{"formula": "europium iron arsenide (EuFe2As2)", "sg": "No. 139", "xc": "r2SCAN", "sum of the elastic compliance constants s11 and s12 at 0 K [1/TPa]": 8.48, "elastic compliance S13 at 0 K [1/TPa]": -4.48, "elastic compliance S33 at 0 K [1/TPa]": 17.8}
{"formula": "MoTa12O33", "sg": "No. 5", "xc": "r2SCAN", "barrier height for polarisation switching, upper bound [meV per atom]": 84.8, "polar double-well depth (upper bound) [meV per atom]": 84.8, "intrinsic coercive field Ec (upper bound) [MV/cm]": 139, "energy difference ΔE (non-polar reference minus polar structure) [meV per atom]": 84.8}
{"formula": "Cu2KSe2", "sg": "No. 139", "xc": "r2SCAN", "resistivity at 300 K with current parallel to a [micro-ohm cm]": 33, "c-axis resistivity at 300 K [micro-ohm cm]": 240}
{"formula": "Ga4Sb3As", "sg": "No. 121", "xc": "HSE06 with spin–orbit coupling", "thermoelectric power of the undoped crystal parallel to the a axis at 600 K [μV/K]": -339, "thermoelectric power of the undoped crystal parallel to the a axis at 900 K [μV/K]": -242, "undoped thermopower at 600 K with ∇T along c [μV/K]": -297, "undoped thermopower at 900 K with ∇T along c [μV/K]": -193}